Calculated properties

Formula	Symmetry	Case	Functional	Remark	Result
ZrO2 in the tetragonal P42/nmc structure with Gd replacing 6.25% of the cations, charge-balanced by vacancies on 1.56% of the O sites	-	clamped to the polar phase's (001) plane at -3% biaxial strain, in its own lowest orientation, one quasi-random Zr30Gd2O63 cell	r2SCAN+rVV10	-	average Born effective charge of Gd 4.06 e; average Born effective charge of Zr 5.44 e; average Born effective charge of O -2.72 e
hydroxylated monoclinic HfO2(-111), with 2.3 terminal OH and 2.3 bridging OH per nm²	-	surface Hf atom (bonded to 6 O, and to O of the adsorbate; 2.0 Å below the adsorbate-free surface's top heavy atom) beside the adsorbed product of the step O-HfI3* + H2O → O-HfI2(OH)* + HI (earlier: HfI4 binds at O-H and loses I as HI), coverage 0.76 per nm²	r2SCAN ΔSCF on r2SCAN+rVV10 geometries	its lab check passed, but had no case like this; the product may have lower forms; less sure for a transition metal in a compound	Hf 4f7/2 binding energy shift relative to the substrate peak 0.09 eV; initial-state Hf 4f7/2 chemical shift referenced to the substrate signal 0.04 eV; core-hole screening contribution to the Hf 4f7/2 BE shift relative to the substrate signal 0.05 eV
β-Si3N4	P6_3/m	complex formed by a nitrogen-site vacancy and hydrogen at an interstitial site, charge -3, spin 1/2, on the N site with 3 Si at a mean 1.74 Å, about Cs symmetry, nucleus: N with 3 Si at 1.71 to 1.83 Å, 3.63 Å from the atom with the most spin, mean of 2 alike	PBEsol on HSE06 geometries	-	¹⁴N Fermi contact hyperfine constant 33.5 MHz; ¹⁴N anisotropic hyperfine constant b (A∥ = a + 2b) 1.25 MHz; CQ(¹⁴N) -2.14 MHz; ∫(ρ↑ − ρ↓) dV over the atom's Voronoi cell 0.044 electrons
Ca-Sn co-doped wurtzite AlN with 8.33% Ca and 8.33% Sn on the cation sites	-	stress-free, one quasi-random Al40Ca4Sn4N48 cell, single domain	LDA	not checked against measurements	elastic modulus C11 331 GPa; elastic modulus C12 133 GPa; elastic modulus C13 115 GPa; elastic modulus C33 306 GPa; elastic modulus C44 94 GPa
Q³ α-cristobalite SiO2(101) surface (4.9 SiOH nm⁻²)	-	band of the antisymmetric C-H stretch of CH3 bonded to C (2 modes per cell) at the reacting site after the step O-H* + Si(nPr)Cl3 → O-Si(nPr)Cl2* + HCl, 1.6 nm² cell	r2SCAN+rVV10	not checked against measurements; the product may have lower forms	infrared intensity per cell for polarization perpendicular to the surface 22 km/mol
amorphous indium zinc oxide with an atomic In:Zn ratio of 1:3	-	O atom (bonded to 2 In and 2 Zn; 2.62 Å from the defect) at an O vacancy holding two H (charge 0; as two H on metals; the missing O was bonded to 2 In and 2 Zn; nearest metals Zn at 1.9 Å, Zn at 2.3 Å, In at 2.4 Å, In at 2.6 Å and Zn at 2.7 Å)	r2SCAN	such values missed their lab check; a learned potential made the glass; includes a lasting rearrangement of the glass	¹⁷O quadrupolar coupling constant C_Q 3.30 MHz; quadrupolar asymmetry 0.76
Cu2O	Pn-3m	N on O's site, in its lowest form at each charge	DD-r2SCAN	not checked against measurements	trace of the relaxation volume tensor for q = -1, EF at the VBM -2.1 Å3; relaxation volume ΔV_rel of the -1 charge state, Fermi energy at the conduction band edge -5.4 Å3; rate of change of the formation energy with equibiaxial tensile strain in (001), charge -1, Fermi level at the top of the valence band 4 meV/%; linear coefficient of E_f(ε) for uniaxial stress in the [110] direction, ε > 0 in tension, charge state -1, εF at the VBM 1 meV/%
bare W(110) surface	-	reaction CH3O3S* + H2O → MeSO3H + OH* at a full inhibitor layer of methanesulfonic acid (bound by MeSO3H → CH3SO3* + ½ H2; 6.1 per nm²), 1.48 nm² cell, gas at 10 Pa	transition-state theory on optB88-vdW//r2SCAN+rVV10	r2SCAN+rVV10 missed its lab check on layers' densities and losses; a higher saddle may lie on the way; a lower path may exist; includes a rearrangement of the surface; the loss may only thin the layer; the top comes before the co-reactant splits	log10(r_net / s⁻¹) per site at 150 °C, competing reactions neglected -10.9; log10(r_net / s⁻¹) per site at 250 °C, competing reactions neglected -6.4; log10(r_net / s⁻¹) per site at 350 °C, competing reactions neglected -4.6; log10(r_net / s⁻¹) per site at 450 °C, competing reactions neglected -3.8
CH3C(CH2)NH2/Rh(111) adsorption system	-	-	r2SCAN+rVV10//rev-vdW-DF2	the same calculation in rev-vdW-DF2 missed its lab check on binding energies; the slab's lower magnetic state isn't used	harmonic free energy of adsorption at 10 Pa and 200 °C -0.80 eV; harmonic free energy of adsorption at 10 Pa and 300 °C -0.51 eV; harmonic free energy of adsorption at 10 Pa and 400 °C -0.23 eV
gas-phase reaction YCl2(NCO) → YCl2 + NCO	-	-	ωB97M(2)//PBE0-D3(BJ)	not checked against measurements	ΔH_diss(298 K) of the bond 510.8 kJ mol⁻¹
a single Rh adatom on bare C54-TiSi2(001)	-	-	RPBE	the same calculation in r2SCAN+rVV10 missed its lab check on metal adatoms; a lower site may have been missed; the adatom is metastable, as it's lower once it enters or rearranges the surface; the thin slab distorts; the surface is metastable, as it has a lower form	Eb of the adatom relative to the free atom (negative = bound) -5.737 eV
non-crystalline In–Ga–Zn oxide with [In]:[Ga]:[Zn] = 4:2:3	-	In atom (neighbours O at 2.11, 2.17, 2.19, 2.26 and 2.35 Å; H at 1.83 Å; nearest metal In at 3.03 Å; 1.83 Å from the defect) at an O vacancy holding one H (charge +1; as H on metal; the missing O was bonded to 3 In; nearest metals In at 2.0 Å, In at 2.5 Å, Zn at 2.8 Å, In at 2.9 Å and In at 3.3 Å)	HSE06 ΔSCF on r2SCAN geometries	not checked against measurements; a learned potential made the glass; without the cell's charged background, about 0.2 eV higher per unit of positive charge	core-electron binding energy shift ΔCEBE of In 3d from the In mean in the defect-free film -0.30 eV